Calculated properties

amorphous SiO2 with 4.1 OH per 100 Å² of surface, dimethylbis(methylcyclopentadienyl)hafnium adsorbed on a full inhibitor layer of (dimethylamino)trimethylsilane (bound by SiMe3(NMe2) + H* → SiC3H9* + C2H7N; 2.8 per nm²), 1.45 nm² periodic slab, gas held at 10 Pa
functional: transition-state theory on ωB97M-V//r2SCAN+rVV10
remark: not checked against measurements; one patch of a glass that a learned potential made; the slab has a lower form; with estimated vibrations
log10 of the equilibrium fractional coverage by the intact molecule, ignoring reactions (250 °C): -8.2

bare Co(0001), aniline adsorbed, 0.84 nm² cell, gas at 10 Pa
functional: transition-state theory on rev-vdW-DF2//r2SCAN+rVV10
remark: this method missed its lab check on desorption
log10 of the equilibrium fractional coverage by the intact molecule, ignoring reactions (250 °C): 0.0

Cl-terminated Si(100)-(2×1), one Cl per surface dimer atom, MoO2Cl2 adsorbed, 1.18 nm² periodic slab, gas held at 10 Pa
functional: transition-state theory on rev-vdW-DF2//r2SCAN+rVV10
remark: not checked against measurements
log10 of the equilibrium fractional coverage by the intact molecule, ignoring reactions (250 °C): -10.6

bare Pt(111), HfCl4 adsorbed on a full inhibitor layer of aniline (bound by aniline → aniline*; 1.8 per nm²), 1.67 nm² cell, gas at 10 Pa
functional: transition-state theory on r2SCAN+rVV10
remark: not checked against measurements; it binds more strongly between the inhibitors; rates may be too high at low temperature; with estimated vibrations
log10 of the equilibrium fractional coverage by the intact molecule, ignoring reactions (250 °C): -0.6

amorphous Si3N4 surface with 4.3 NH2 nm⁻² and 4.3 NH nm⁻², AsH3 adsorbed, 1.16 nm² periodic slab, gas held at 10 Pa
functional: transition-state theory on r2SCAN+rVV10
remark: not checked against measurements; one patch of a glass that a learned potential made; the slab has a lower form
log10 of the equilibrium fractional coverage by the intact molecule, ignoring reactions (250 °C): -7.8

amorphous TiO2 with 4.1 OH per 100 Å² of surface, tetrakis(dimethylamido)titanium adsorbed, 1.46 nm² periodic slab, gas held at 10 Pa
functional: transition-state theory on optB88-vdW//r2SCAN+rVV10
remark: not checked against measurements; one patch of a glass that a learned potential made
log10 of the equilibrium fractional coverage by the intact molecule, ignoring reactions (250 °C): -4.2

bare Cu(111), HfI4 adsorbed on a full inhibitor layer of acetic acid (bound by AcOH → C2H3O2* + ½ H2; 6.7 per nm²), 1.48 nm² cell, gas at 10 Pa
functional: transition-state theory on optB88-vdW//r2SCAN+rVV10
remark: not checked against measurements; with estimated vibrations
log10 of the equilibrium fractional coverage by the intact molecule, ignoring reactions (250 °C): -9.4

pristine W(110), tetrakis(dimethylamido)hafnium adsorbed on a full inhibitor layer of 2,2,6,6-tetramethyl-3,5-heptanedione (enol) (bound by Hthd → C11H19O2* + ½ H2; 1.3 per nm²), 1.48 nm² periodic slab, gas held at 10 Pa
functional: transition-state theory on rev-vdW-DF2//r2SCAN+rVV10
remark: not checked against measurements; with estimated vibrations
log10 of the equilibrium fractional coverage by the intact molecule, ignoring reactions (250 °C): -9.2

amorphous Al2O3 with 7.2 OH per 100 Å² of surface, pentanenitrile adsorbed, 1.11 nm² periodic slab, gas held at 10 Pa
functional: transition-state theory on HSE06-D3(BJ)//r2SCAN+rVV10
remark: not checked against measurements; one patch of a glass that a learned potential made; the slab has a lower form
log10 of the equilibrium fractional coverage by the intact molecule, ignoring reactions (250 °C): -3.1

bare Mo(110), 1,3-dimethylimidazol-2-ylidene adsorbed, 1.12 nm² cell, gas at 10 Pa
functional: transition-state theory on optB88-vdW//r2SCAN+rVV10
remark: not checked against measurements
log10 of the equilibrium fractional coverage by the intact molecule, ignoring reactions (250 °C): 0.0

bare Ru(0001), HfCl4 adsorbed on a full inhibitor layer of 2,2,6,6-tetramethyl-3,5-heptanedione (enol) (bound by Hthd → C11H19O2* + ½ H2; 1.9 per nm²), less one molecule per cell,, 1.57 nm² cell, gas at 10 Pa
functional: transition-state theory on rev-vdW-DF2//r2SCAN+rVV10
remark: not checked against measurements; with estimated vibrations
log10 of the equilibrium fractional coverage by the intact molecule, ignoring reactions (250 °C): 0.0

amorphous HfO2 with 6.7 OH per 100 Å² of surface, bis(cyclopentadienyl)dimethylhafnium adsorbed on a full inhibitor layer of acetylacetone (enol) (bound by Hacac + OH* → C5H7O2* + H2O; 3.3 per nm²), less one molecule per cell,, 1.19 nm² periodic slab, gas held at 10 Pa
functional: transition-state theory on HSE06-D3(BJ)//r2SCAN+rVV10
remark: not checked against measurements; one patch of a glass that a learned potential made; with estimated vibrations
log10 of the equilibrium fractional coverage by the intact molecule, ignoring reactions (250 °C): -8.1

dimerized (100) face of Si0.5Ge0.5 (2×1 reconstruction, every dimer atom singly H-terminated), BCl3 adsorbed, 1.22 nm² periodic slab, gas held at 10 Pa
functional: transition-state theory on optB88-vdW//r2SCAN+rVV10
remark: not checked against measurements; one random arrangement of the alloy
log10 of the equilibrium fractional coverage by the intact molecule, ignoring reactions (250 °C): -8.4

non-crystalline RuO2 skin on Ru(0001) carrying 3.8 OH groups per nm² (native oxide of ruthenium, modelled), MoCl5 adsorbed on a full inhibitor layer of (dimethylamino)trimethylsilane (bound by SiMe3(NMe2) + H* → SiC3H9* + C2H7N; 2.5 per nm²), less one molecule per cell,, 1.57 nm² periodic slab, gas held at 10 Pa
functional: transition-state theory on optB88-vdW//r2SCAN+rVV10
remark: not checked against measurements; its electronic state is in doubt; one patch of a glass that a learned potential made; with estimated vibrations
log10 of the equilibrium fractional coverage by the intact molecule, ignoring reactions (400 °C): -2.2

bare Ge(100) slab with buckled Ge–Ge dimers in p(2×2) periodicity, AsH3 adsorbed, 1.28 nm² periodic slab, gas held at 10 Pa
functional: transition-state theory on optB88-vdW//r2SCAN+rVV10
remark: not checked against measurements
log10 of the equilibrium fractional coverage by the intact molecule, ignoring reactions (250 °C): -5.7

amorphous MoO3 with 4.1 OH per nm² (a model of molybdenum's native oxide), MoO2Cl2 adsorbed on a full inhibitor layer of butylphosphonic acid (bound by BuPO3H2 + OH* → PC4H10O3* + H2O; 3.4 per nm²), 1.46 nm² cell, gas at 10 Pa
functional: transition-state theory on HSE06-D3(BJ)//r2SCAN+rVV10
remark: not checked against measurements; one patch of a glass that a learned potential made; with estimated vibrations
log10 of the equilibrium fractional coverage by the intact molecule, ignoring reactions (400 °C): -8.9